(110) NaAlSe2 surface (I-42d), 4.7 Å thick film / DFT (PBEsol) / EA: 2.84 eV
TiNbSi2As2 (P4mm), vanadium substituting for Ti, 1 out of 4 / AM05 (remark: doubtful: it includes the strain energy of another functional's geometry) / substitution energy E_sub: 0.67 eV
(100) RuRh2Pt surface (I4/mmm), 9.5 Å thick film / HISS+SOC / average DOS within approximately ±0.2 eV of the Fermi level: 0.840 states/eV per atom
In6AlP7 (C2), Pb substituting for In (site 3 of 3), 1 out of 12 / HSE06 hybrid DFT (remark: doubtful: the moment doesn't fit the electron count, so bands are partly filled on this k-mesh) / computed widest DOS gap near the Fermi level EF: 0.772 eV / computed occupied-unoccupied gap: 0.000 eV / total magnetic moment per cell: 0.750 μ_B / maximum atom-resolved spin moment: 0.104 μ_B
Ti3NbGe5Si3 (P2), neutral Ge vacancy (next to 5 Ge, 2 Nb and 3 Ti), periodic cell with 36 atoms / r2SCAN meta-GGA / mean radial shift ⟨Δr⟩ of the defect's first neighbours (negative if inward): -0.060 Å / maximum host-atom displacement Δr_max: 0.200 Å
Ba4N2HBr (R-3m) / HSE06 hybrid DFT / computed bandgap: 2.00 eV
BaSrZn2O4 (Amm2) / r2SCAN meta-GGA / electron effective mass m*: 0.34 m0
Ru5Rh2Al7 (P2/m), Sn substituting for Al (site 3 of 4), 1 out of 14 / r2SCAN+rVV10 / average DOS within approximately ±0.4 eV of the Fermi level: 0.526 states/eV per atom
Te (C2) / AFQMC / E_coh per atom: 2.341 eV/atom [experimental value: Te (P3121): cohesive energy 196.73 kJ/mol (atomisation enthalpy at 298 K)]
Ba2CaB2S6 (C2/m), P substituting for S (site 1 of 2), 1 out of 18 / SevenNet-l3i5 (machine-learned potential) / substitution energy E_sub: 1.87 eV
Nb2CSe2 (R-3m), 2D sheet, number of layers: 2 / r2SCAN+D3(BJ) / average DOS within approximately ±0.2 eV of the Fermi level: 0.229 states/eV per atom
Si5Ge4Sn (Cm), neutral Ge vacancy (next to 1 Ge, 2 Si and 1 Sn), 30-atom cell, chemical potentials of the pure elements / PET-OMat-S (machine-learned potential) / formation energy E_f: 1.78 eV
(001) MgHf2O5 surface (Cmcm), 15.5 Å thick film / r2SCAN meta-GGA / EA: 1.42 eV
TaWMo2Se8 (Imm2), Ga substituting for Mo, 1 out of 4 / rev-vdW-DF2 (remark: doubtful: it includes the strain energy of another functional's geometry) / substitution energy E_sub: 3.50 eV
(100) NbRhPtCu surface (I-4m2), 7.8 Å thick film / r2SCAN meta-GGA / average DOS within approximately ±0.2 eV of the Fermi level: 0.986 states/eV per atom
(101) V5MnRu4 surface (P4/mmm), 11.5 Å thick film / DFT (PBEsol) / specific surface energy: 3.10 J/m^2